Computed values

formula, case, method, remark, result
amorphous InGaO_x (In/Ga = 1/5), "O atom (bonded to 3 Ga; 2.67 Å from the defect) at an O vacancy holding one H (charge -1; as H on metal; the missing O was bonded to 1 In and 2 Ga; nearest metals Ga at 1.4 Å, Ga at 1.6 Å, In at 2.4 Å, Ga at 2.9 Å and Ga at 3.4 Å)", LAK on r²SCAN geometries, "such values missed their lab check; a learned potential made the glass; metals trap two of the electrons, and in HSE06 such forms are almost never as stable as charge +1", ¹⁷O quadrupolar coupling constant C_Q 5.37 MHz
amorphous In-Ga-Zn-O (In:Ga:Zn = 3:2:1), "O atom (bonded to 1 In and 2 Ga at 1.84 to 2.21 Å), undefected host, quenched structure no. 6", LAK on r²SCAN geometries, such values missed their lab check; a learned potential made the glass, ¹⁷O quadrupolar coupling constant C_Q -4.75 MHz
amorphous In-Ga-Zn-O (In:Ga:Zn = 1:1:4), "O atom (bonded to 1 Ga and 3 Zn; 2.92 Å from the defect) at an O vacancy with one H 3.4 Å away (charge -1; as H on metal; the missing O was bonded to 1 Ga and 2 Zn; the metals nearest to the vacant site are Zn at 1.6 Å, Zn at 1.7 Å, Zn at 2.1 Å, Zn at 2.2 Å and Zn at 3.3 Å)", HSE06 on r²SCAN geometries, "such values missed their lab check; a learned potential made the glass; it may ionize in a larger cell; metals trap two of the electrons, and in HSE06 such forms are almost never as stable as charge +1; includes a lasting rearrangement of the glass", ¹⁷O quadrupolar coupling constant C_Q -2.68 MHz
amorphous GaZnO_x (Ga/Zn = 2/1), "O atom (bonded to 1 Ga and 2 Zn; 3.63 Å from the defect) at an O vacancy holding one H (charge +1; as H on metal; the missing O was bonded to 2 Ga and 2 Zn; nearest metals Ga at 1.7 Å, Ga at 2.2 Å, Zn at 2.5 Å, Zn at 2.5 Å and Zn at 2.9 Å)", LAK on r²SCAN geometries, such values missed their lab check; a learned potential made the glass, ¹⁷O quadrupolar coupling constant C_Q 5.01 MHz
amorphous InGaO_x (In/Ga = 1/1), "O atom (bonded to 3 Ga; 3.41 Å from the defect) at interstitial H (charge -1; as a hydroxyl; nearest metals Ga at 2.3 Å, Ga at 2.6 Å, In at 2.6 Å, Ga at 2.7 Å and In at 2.7 Å)", HSE06 on r²SCAN geometries, "such values missed their lab check; a learned potential made the glass; metals trap two of the electrons, and in HSE06 such forms are almost never as stable as charge +1; includes a lasting rearrangement of the glass", ¹⁷O quadrupolar coupling constant C_Q 5.35 MHz
amorphous In-Ga oxide (In:Ga = 2:1), "O atom (bonded to 4 In; 3.80 Å from the defect) at interstitial H (charge -1; as a hydroxyl; nearest metals Ga at 2.3 Å, In at 2.4 Å, In at 2.5 Å, In at 2.7 Å and In at 2.8 Å)", HSE06 on r²SCAN geometries, "such values missed their lab check; a learned potential made the glass; it may ionize in a larger cell; metals trap two of the electrons, and in HSE06 such forms are almost never as stable as charge +1", ¹⁷O quadrupolar coupling constant C_Q -1.48 MHz
amorphous InZnO_x (In/Zn = 1/3), "O atom (bonded to 1 In and 3 Zn at 1.94 to 2.10 Å), undefected host, quenched structure no. 5", LAK on r²SCAN geometries, such values missed their lab check; a learned potential made the glass, ¹⁷O quadrupolar coupling constant C_Q 1.09 MHz
amorphous GaZnO_x (Ga/Zn = 1/5), "O atom (bonded to 1 Ga and 3 Zn; 3.84 Å from the defect) at interstitial H (charge +1; as a hydroxyl; nearest metals Zn at 2.4 Å, Ga at 2.5 Å, Zn at 2.6 Å, Zn at 2.6 Å and Zn at 2.8 Å)", LAK on r²SCAN geometries, such values missed their lab check; a learned potential made the glass; includes a lasting rearrangement of the glass, ¹⁷O quadrupolar coupling constant C_Q 3.71 MHz
amorphous InZnO_x (In/Zn = 1/1), "O atom (bonded to 3 In and 1 Zn; 3.59 Å from the defect) at interstitial H (charge +1; as a hydroxyl; nearest metals Zn at 2.5 Å, Zn at 2.6 Å, Zn at 2.6 Å, In at 2.6 Å and In at 2.8 Å)", HSE06 on r²SCAN geometries, "such values missed their lab check; a learned potential made the glass; the sign means little, as η is near 1", ¹⁷O quadrupolar coupling constant C_Q 2.57 MHz
amorphous In-Ga-Zn oxide (In:Ga:Zn = 2:3:1), "O atom (bonded to 2 Ga and 1 Zn at 1.88 to 1.98 Å), defect-free, quenched sample 8", LAK on r²SCAN geometries, such values missed their lab check; a learned potential made the glass, ¹⁷O quadrupolar coupling constant C_Q 4.97 MHz
amorphous In-Zn oxide (In:Zn = 1:2), "O atom (bonded to 5 Zn; 2.77 Å from the defect) at an O vacancy holding one H (charge +1; as H on metal; the missing O was bonded to 4 Zn; nearest metals Zn at 1.8 Å, Zn at 1.8 Å, Zn at 2.0 Å, Zn at 2.4 Å and Zn at 3.1 Å)", HSE06 on r²SCAN geometries, such values missed their lab check; a learned potential made the glass, ¹⁷O quadrupolar coupling constant C_Q -1.59 MHz
amorphous In-Zn oxide (In:Zn = 2:1), "O atom (bonded to 4 In; 2.91 Å from the defect) at an O vacancy holding two H (charge 0; as two H on metals; the missing O was bonded to 4 In; nearest metals In at 1.7 Å, In at 2.4 Å, In at 2.4 Å, In at 2.8 Å and Zn at 3.7 Å)", HSE06 on r²SCAN geometries, such values missed their lab check; a learned potential made the glass; includes a lasting rearrangement of the glass, ¹⁷O quadrupolar coupling constant C_Q 2.93 MHz
amorphous In-Ga oxide (In:Ga = 1:2), "O atom (bonded to 1 In and 2 Ga; 2.68 Å from the defect) at an O vacancy (charge 0; the missing O was bonded to 3 Ga; nearest metals Ga at 1.5 Å, Ga at 1.6 Å, Ga at 2.6 Å, In at 3.1 Å and Ga at 3.4 Å)", r²SCAN, such values missed their lab check; a learned potential made the glass, ¹⁷O quadrupolar coupling constant C_Q 5.37 MHz; η_Q 0.43
amorphous In-Ga-Zn-O (In:Ga:Zn = 1:2:1), "O atom (bonded to 1 In and 2 Ga; 3.79 Å from the defect) at interstitial H (charge +1; as a hydroxyl; nearest metals Ga at 2.3 Å, Ga at 2.4 Å, In at 2.8 Å, Ga at 2.9 Å and In at 3.0 Å)", HSE06 on r²SCAN geometries, such values missed their lab check; a learned potential made the glass; includes a lasting rearrangement of the glass, ¹⁷O quadrupolar coupling constant C_Q 5.44 MHz
"a-InGaZnO4 (low density, 5.53 g/cc)", "O atom (bonded to 1 In, 1 Ga and 1 Zn; 3.70 Å from the defect) at an O vacancy holding one H (charge -1; as H on metal; the missing O was bonded to 3 In and 1 Zn; nearest metals Zn at 2.1 Å, In at 2.3 Å, In at 2.5 Å, In at 2.5 Å and In at 2.8 Å)", LAK on r²SCAN geometries, "such values missed their lab check; a learned potential made the glass; it may ionize in a larger cell; metals trap two of the electrons, and in HSE06 such forms are almost never as stable as charge +1", ¹⁷O quadrupolar coupling constant C_Q 4.96 MHz
amorphous In-Ga-Zn-O (In:Ga:Zn = 1:3:2), "O atom (bonded to 1 Ga and 2 Zn at 1.83 to 1.92 Å), undefected host, quenched structure no. 6", r²SCAN with semicore states, such values missed their lab check; a learned potential made the glass, ¹⁷O quadrupolar coupling constant C_Q 4.29 MHz
amorphous GaZnO_x (Ga/Zn = 5/1), "O atom (bonded to 3 Ga at 1.85 to 1.90 Å), undefected host, quenched structure no. 5", LAK on r²SCAN geometries, such values missed their lab check; a learned potential made the glass, ¹⁷O quadrupolar coupling constant C_Q 4.21 MHz
amorphous InZnO_x (In/Zn = 5/1), "O atom (bonded to 4 In; 3.92 Å from the defect) at an O vacancy with one H 2.8 Å away (charge -1; as H on metal; the missing O was bonded to 2 In and 1 Zn; the metals nearest to the vacant site are In at 1.8 Å, Zn at 1.9 Å, In at 2.5 Å, Zn at 2.7 Å and In at 3.6 Å)", r²SCAN, "such values missed their lab check; a learned potential made the glass; it may ionize in a larger cell; metals trap two of the electrons, and in HSE06 such forms are almost never as stable as charge +1", ¹⁷O quadrupolar coupling constant C_Q -4.39 MHz; η_Q 0.39
amorphous In-Ga-Zn-O (In:Ga:Zn = 3:1:1), "O atom (bonded to 1 In and 2 Ga; 3.28 Å from the defect) at an O vacancy holding one H (charge -1; as H on metal; the missing O was bonded to 2 In, 1 Ga and 1 Zn; nearest metals Zn at 2.0 Å, Ga at 2.1 Å, In at 2.3 Å, In at 2.5 Å and In at 3.2 Å)", r²SCAN, "such values missed their lab check; a learned potential made the glass; it may ionize in a larger cell; metals trap two of the electrons, and in HSE06 such forms are almost never as stable as charge +1", ¹⁷O quadrupolar coupling constant C_Q 5.22 MHz; η_Q 0.61
amorphous In-Ga-Zn-O (In:Ga:Zn = 4:1:1), "O atom (bonded to 2 In and 1 Ga at 1.82 to 2.14 Å), undefected host, quenched structure no. 5", LAK on r²SCAN geometries, "such values missed their lab check; a learned potential made the glass; the sign means little, as η is near 1", ¹⁷O quadrupolar coupling constant C_Q -4.51 MHz
amorphous GaZnO_x (Ga/Zn = 1/2), "O atom (bonded to 1 Ga and 2 Zn; 3.17 Å from the defect) at an O vacancy holding two H (charge +2; as one H on metal and a hydroxyl; the missing O was bonded to 1 Ga and 3 Zn; nearest metals Ga at 1.7 Å, Zn at 2.3 Å, Zn at 2.8 Å, Zn at 3.0 Å and Zn at 3.4 Å)", LAK on r²SCAN geometries, such values missed their lab check; a learned potential made the glass, ¹⁷O quadrupolar coupling constant C_Q 3.98 MHz
amorphous In-Ga-Zn-O (In:Ga:Zn = 10:1:1), "O atom (bonded to 4 In; 3.11 Å from the defect) at an O vacancy holding one H (charge +1; as H on metal; the missing O was bonded to 1 In, 1 Ga and 1 Zn; nearest metals Ga at 1.8 Å, Zn at 2.0 Å, In at 2.2 Å, In at 3.3 Å and In at 3.7 Å)", LAK on r²SCAN geometries, such values missed their lab check; a learned potential made the glass; the structure isn't a minimum in HSE06, ¹⁷O quadrupolar coupling constant C_Q -1.41 MHz
amorphous In-Ga-Zn-O (In:Ga:Zn = 1:4:1), "O atom (of a hydroxyl; neighbours Ga at 1.83 Å (which has 4 O), Zn at 2.01 Å (5 O); H at 1.008 Å; 1.01 Å from the defect) at interstitial H (charge +1; as a hydroxyl; nearest metals Ga at 2.3 Å, Ga at 2.4 Å, Zn at 2.5 Å, Zn at 2.6 Å and Ga at 3.1 Å)", r²SCAN, such values missed their lab check; a learned potential made the glass, ¹⁷O quadrupolar coupling constant C_Q 5.42 MHz; η_Q 0.47
amorphous GaZnO_x (Ga/Zn = 1/1), "O atom (bonded to 2 Ga and 1 Zn; 3.83 Å from the defect) at interstitial H (charge -1; as a hydroxyl; nearest metals Zn at 2.4 Å, Ga at 2.5 Å, Ga at 2.6 Å, Zn at 2.6 Å and Ga at 2.9 Å)", r²SCAN, such values missed their lab check; a learned potential made the glass; metals trap two of the electrons, ¹⁷O quadrupolar coupling constant C_Q 5.72 MHz; η_Q 0.44
amorphous In-Ga-Zn-O (In:Ga:Zn = 4:2:3), "O atom (bonded to 2 In and 1 Zn; 2.38 Å from the defect) at an O vacancy with one H 3.5 Å away (charge -1; as H on metal; the missing O was bonded to 3 In and 1 Zn; the metals nearest to the vacant site are In at 1.9 Å, In at 2.2 Å, In at 2.2 Å, In at 2.4 Å and Zn at 2.9 Å)", LAK on r²SCAN geometries, "such values missed their lab check; a learned potential made the glass; it may ionize in a larger cell; metals trap two of the electrons, and in HSE06 such forms are almost never as stable as charge +1", ¹⁷O quadrupolar coupling constant C_Q 4.72 MHz
Ga2O3 (amorphous), "O atom (bonded to 3 Ga at 1.81 to 2.03 Å), undefected host, quenched structure no. 7", r²SCAN with semicore states, such values missed their lab check; a learned potential made the glass, ¹⁷O quadrupolar coupling constant C_Q 6.19 MHz
amorphous In-Ga-Zn-O (In:Ga:Zn = 2:1:3), "O atom (bonded to 2 In, 1 Ga and 1 Zn at 1.89 to 2.30 Å), undefected host, quenched structure no. 7", LAK on r²SCAN geometries, "such values missed their lab check; a learned potential made the glass; the sign means little, as η is near 1", ¹⁷O quadrupolar coupling constant C_Q -1.17 MHz
amorphous In-Ga-Zn-O (In:Ga:Zn = 5:1:6), "O atom (bonded to 4 Zn; 3.08 Å from the defect) at an O vacancy holding two H (charge +2; as one H on metal and a hydroxyl; the missing O was bonded to 1 In and 2 Zn; nearest metals Zn at 1.9 Å, Zn at 2.0 Å, In at 2.2 Å, Zn at 2.7 Å and Zn at 3.1 Å)", LAK on r²SCAN geometries, such values missed their lab check; a learned potential made the glass, ¹⁷O quadrupolar coupling constant C_Q -2.02 MHz
amorphous In-Ga-Zn oxide (In:Ga:Zn = 1:3:6), "O atom (bonded to 4 Zn; 2.60 Å from the defect) at an O vacancy holding one H (charge -1; as H on metal; the missing O was bonded to 1 Ga and 3 Zn; nearest metals Zn at 1.5 Å, Ga at 1.7 Å, Zn at 2.0 Å, Zn at 2.3 Å and Ga at 3.5 Å)", r²SCAN, "such values missed their lab check; a learned potential made the glass; metals trap two of the electrons, and in HSE06 such forms are almost never as stable as charge +1", ¹⁷O quadrupolar coupling constant C_Q -2.23 MHz; η_Q 0.67
amorphous InZnO_x (In/Zn = 1/5), "O atom (bonded to 1 In and 3 Zn; 2.40 Å from the defect) at interstitial H (charge -1; as H on metal; nearest metals Zn at 1.6 Å, Zn at 1.8 Å, Zn at 2.2 Å, Zn at 3.3 Å and Zn at 3.3 Å)", LAK on r²SCAN geometries, such values missed their lab check; a learned potential made the glass; usually not the lowest form at this charge; includes a lasting rearrangement of the glass, ¹⁷O quadrupolar coupling constant C_Q 2.34 MHz